Simulation summary

| formula | functional | remark | result |
|---|---|---|---|
| amorphous NbBiOx (Nb:Bi = 58:42) | r²SCAN+rVV10 | a learned potential made the glass | volumetric mass density 6.240 g/cm3; Young modulus 60.4 GPa; mean cationic coordination number ⟨CN⟩ 5.68; average nearest-neighbor bond length 2.115 angstrom; ΔEf -2.36 eV per atom |
| amorphous Co58B21Fe15Ta6 | r²SCAN | a learned potential made the glass | volumetric mass density 9.007 g/cm3; average number of nearest neighbors per atom 12.0; average nearest-neighbor bond length 2.439 angstrom; ΔEf -0.00272 eV per atom |
| amorphous ZrTiBaOx (Zr:Ti:Ba = 51:32:17) | r²SCAN+rVV10 | a learned potential made the glass | volumetric mass density 4.905 g/cm3; Young modulus 95.5 GPa; mean cationic coordination number ⟨CN⟩ 6.33; average nearest-neighbor bond length 2.235 angstrom; ΔEf -3.52 eV per atom |
| amorphous Ti–Zr–B (56 at.% Ti, 39 at.% Zr and 5 at.% B) | r²SCAN | a learned potential made the glass | volumetric mass density 5.462 g/cm3; average number of nearest neighbors per atom 11.9; average nearest-neighbor bond length 2.983 angstrom; ΔEf 0.0804 eV per atom |
| amorphous zinc tungsten hafnium oxide (W/(Zn+W+Hf) = 0.16, Hf/(Zn+W+Hf) = 0.05) | r²SCAN+rVV10 | a learned potential made the glass | volumetric mass density 6.387 g/cm3; Young modulus 86.1 GPa; mean cationic coordination number ⟨CN⟩ 4.55; average nearest-neighbor bond length 1.975 angstrom; ΔEf -1.89 eV per atom |
| amorphous Si69Al31 oxide | r²SCAN+rVV10 | a learned potential made the glass | volumetric mass density 2.371 g/cm3; Young modulus 73.5 GPa; mean cationic coordination number ⟨CN⟩ 4.05; average nearest-neighbor bond length 1.663 angstrom; ΔEf -2.98 eV per atom |
| amorphous Ge29Si20Te27Se24 | r²SCAN+rVV10 | a learned potential made the glass | volumetric mass density 4.498 g/cm3; Young modulus 27.1 GPa; average number of nearest neighbors per atom 2.96; average nearest-neighbor bond length 2.508 angstrom; ΔEf -0.0604 eV per atom |
| amorphous Ge16Sb9S50Te25 | r²SCAN+rVV10 | a learned potential made the glass | volumetric mass density 3.867 g/cm3; Young modulus 16.5 GPa; average number of nearest neighbors per atom 2.47; average nearest-neighbor bond length 2.411 angstrom; ΔEf -0.148 eV per atom |
| amorphous Ge–Te–S (25 at.% Ge, 27 at.% Te and 48 at.% S) | r²SCAN+rVV10 | a learned potential made the glass | volumetric mass density 3.653 g/cm3; Young modulus 15.4 GPa; average number of nearest neighbors per atom 2.51; average nearest-neighbor bond length 2.364 angstrom; ΔEf -0.158 eV per atom |
| amorphous Fe–B–C (82 at.% Fe, 10 at.% B and 8 at.% C) | r²SCAN | a learned potential made the glass | volumetric mass density 7.396 g/cm3; average number of nearest neighbors per atom 12.1; average nearest-neighbor bond length 2.494 angstrom; ΔEf 0.114 eV per atom |
| amorphous As31Ge19S50 | a learned potential | - | volumetric mass density 3.175 g/cm3; number density 36.04 atoms/nm³; average number of nearest neighbors per atom 2.691 |
| amorphous YSiAlOx (Y:Si:Al = 38:32:30) | r²SCAN+rVV10 | a learned potential made the glass | volumetric mass density 3.812 g/cm3; Young modulus 111 GPa; mean cationic coordination number ⟨CN⟩ 5.06; average nearest-neighbor bond length 2.005 angstrom; ΔEf -3.39 eV per atom |
| amorphous ZrTiLaOx (Zr:Ti:La = 50:35:15) | r²SCAN+rVV10 | a learned potential made the glass | volumetric mass density 5.133 g/cm3; Young modulus 121 GPa; mean cationic coordination number ⟨CN⟩ 6.37; average nearest-neighbor bond length 2.144 angstrom; ΔEf -3.58 eV per atom |
| amorphous zinc hafnium oxide (Hf/(Zn+Hf) = 0.21) | r²SCAN+rVV10 | a learned potential made the glass | volumetric mass density 6.669 g/cm3; Young modulus 101 GPa; mean cationic coordination number ⟨CN⟩ 4.59; average nearest-neighbor bond length 2.018 angstrom; ΔEf -2.14 eV per atom |
| amorphous InGeHfSnOx (In:Ge:Hf:Sn = 59:21:14:6) | r²SCAN+rVV10 | a learned potential made the glass | volumetric mass density 6.694 g/cm3; Young modulus 105 GPa; mean cationic coordination number ⟨CN⟩ 5.44; average nearest-neighbor bond length 2.075 angstrom; ΔEf -2.06 eV per atom |
| amorphous Ge–P–Te–S (13 at.% Ge, 10 at.% P, 37 at.% Te and 40 at.% S) | r²SCAN+rVV10 | a learned potential made the glass | volumetric mass density 3.947 g/cm3; Young modulus 18.3 GPa; average number of nearest neighbors per atom 2.43; average nearest-neighbor bond length 2.403 angstrom; ΔEf -0.0775 eV per atom |